Calculated properties

r2SCAN run on SrTiGe3 (P6_3/mmc) finished: net magnetic moment = 0.02 μB per atom
r2SCAN run on Sc6P2O (P21/c) finished: interband ε2 (3 eV) = 6.7, interband ε2 (5 eV) = 7.5
r2SCAN run on Nb5Mo (Cmmm) finished: plasma frequency = 7.05 eV, rms Fermi velocity = 5.27 ×10⁵ m/s, resistivity times mean free path = 5.73 ×10⁻¹⁶ Ω m², lowest plasma frequency = 6.49 eV, highest plasma frequency = 7.99 eV, resistivity times mean free path along best axis = 4.61 ×10⁻¹⁶ Ω m²
r²SCAN+rVV10 run on GaSiPS (P3m1) finished: electron density of states mass = 1.5 m_e, effective density of conduction states at 300 K = 4.6e+19 per cm³, distance to the next conduction band = 0.30 eV, hole mass = 0.47 m_e, hole density of states mass = 1.1 m_e, effective density of valence states at 300 K = 2.7e+19 per cm³
r²SCAN+rVV10 run on C7H10N2O6 (C2/c) finished: energy above hull = 139 meV/atom, cohesive energy = 4.79 eV/atom, density = 1.79 g/cm³
r2SCAN run on MgRu2Si2 (P4/mbm) finished: mean interband ε2 from 800 to 2500 nm = 26
r²SCAN+U run on NH4FeBP2O8(OH) (P2_1/c) finished: net magnetic moment = 0.00 μB per atom
r2SCAN run on NbRuGe (P-62m) finished: absorption of a small sphere in water (400 to 700 nm) = 9.9 μm²/μm³, absorption of a small sphere in water (700 to 1350 nm) = 3.7 μm²/μm³
r²SCAN+rVV10 run on CsIn7S9 (Pmmn) finished: electron mass (along c) = 0.30 m_e, electron mass (along a) = 0.30 m_e, electron mass (along b) = 0.51 m_e
r²SCAN+rVV10 run on tin(II) phenylphosphonate (C6H5O3PSn) (Cc) finished: elastic constant (C46) = -6.1 GPa
r²SCAN+rVV10 run on KErIn2Br6 (R3) (remark: 4f levels left out) finished: computed least direct gap = 3.62 eV
r²SCAN shifted to the HSE06 gap run on Li3PaNp3S8 (R-3m) finished: refractive index at long wavelengths = 2.54, electronic permittivity = 6.45, refractive index at 589 nm = 3.08, birefringence at long wavelengths = 0.408, birefringence at 589 nm = 1.286, onset of direct absorption at 1 per μm = 1.65 eV
r2SCAN run on TiVCAs (P6_3mc) finished: elastic constant (C11) = 339 GPa, elastic constant (C12) = 112 GPa, elastic constant (C13) = 129 GPa, elastic constant (C33) = 356 GPa, elastic constant (C44) = 175 GPa
r²SCAN+rVV10 run on C11H10BrF3N2O3S (P-1) finished: quadrupole coupling size (Br) = 930 MHz, highest NQR line (Br) = 465 MHz
r2SCAN run on Ca2ScRh7P3 (I-4m2) finished: plasma frequency = 3.21 eV, rms Fermi velocity = 3.58 ×10⁵ m/s, resistivity times mean free path = 18.5 ×10⁻¹⁶ Ω m², lowest plasma frequency = 1.84 eV, highest plasma frequency = 3.71 eV, resistivity times mean free path along best axis = 13.9 ×10⁻¹⁶ Ω m²
r²SCAN+rVV10 run on C14H18N4O2 (P-1) finished: electron mass (at 10° from [110]) = 8.8 m_e, electron mass (at 13° from a) = 35 m_e